Within the study of doping limits (r2SCAN+rVV10, against HSE06's band edges), Ga2SbS2 (space group P3, No. 143) is found to have a p-type pinning energy relative to the VBM of -0.79 eV.

Within the study of doping limits (r2SCAN, against HSE06's band edges), barium hafnium tin oxide (Ba3HfSn2O9) (space group P4/mmm, No. 123) is found to have a p-type pinning energy relative to the VBM of 0.70 eV and an n-type doping limit below the conduction band minimum of -0.85 eV.

AcIrSe3 (space group Pnma) was studied in the study of doping limits (r2SCAN+rVV10, against HSE06's band edges), where its p-type pinning energy relative to the VBM equals -1.06 eV and its n-type doping limit below the conduction band minimum equals 0.37 eV.

Within the study of doping limits (r2SCAN+rVV10, against HSE06's band edges), Mg2GeSiP4 (space group I-4, No. 82) is found to have a p-type pinning energy relative to the VBM of 0.45 eV, an n-type doping limit below the conduction band minimum of 0.07 eV and a max(n-type doping limit below CBM, p-type doping limit above VBM) of 0.45 eV.

Within the study of doping limits (r2SCAN+rVV10, against HSE06's band edges), orthorhombic silicon diselenide (space group Ibam, No. 72) is found to have a p-type pinning energy relative to the VBM of -1.02 eV.

Within the study of doping limits (r2SCAN, against HSE06's band edges), Ag3Ca2SbO6 (space group C2/m, No. 12) is found to have a p-type pinning energy relative to the VBM of -0.15 eV, an n-type doping limit below the conduction band minimum of 0.11 eV and a lesser of the p-type doping limit above EV and the n-type doping limit below EC of -0.15 eV.

Within the study of doping limits (r2SCAN, against HSE06's band edges), GaBa4ON3 (space group Pbca, No. 61) is found to have a p-type pinning energy relative to the VBM of 1.34 eV.

BeWN2 (space group P63mc) was studied in the study of doping limits (r2SCAN+rVV10, against HSE06's band edges), where its p-type pinning energy relative to the VBM equals -0.98 eV and its n-type doping limit below the conduction band minimum equals 0.94 eV.

Within the study of doping limits (r2SCAN, against HSE06's band edges), FeSi-type ruthenium monosilicide is found to have a p-type pinning energy relative to the VBM of -1.19 eV and an n-type doping limit below the conduction band minimum of -0.30 eV.

Within the study of doping limits (r2SCAN, against HSE06's band edges), lithium magnesium gallium telluride (LiMg3Ga3Te8) (space group Pc, No. 7) is found to have a p-type pinning energy relative to the VBM of 0.78 eV, an n-type doping limit below the conduction band minimum of 0.90 eV and a lesser of the p-type doping limit above EV and the n-type doping limit below EC of 0.78 eV.

Within the study of doping limits (r2SCAN, against HSE06's band edges), Zn4PS2Br (space group I-42m) is found to have a p-type pinning energy relative to the VBM of 1.10 eV, an n-type doping limit below the conduction band minimum of 1.09 eV and a lesser of the p-type doping limit above EV and the n-type doping limit below EC of 1.09 eV.

Au3Mg2SbO6 (space group C2/m, No. 12) was studied in the study of doping limits (r2SCAN, against HSE06's band edges), where its p-type pinning energy relative to the VBM equals -1.28 eV and its n-type doping limit below the conduction band minimum equals 0.43 eV.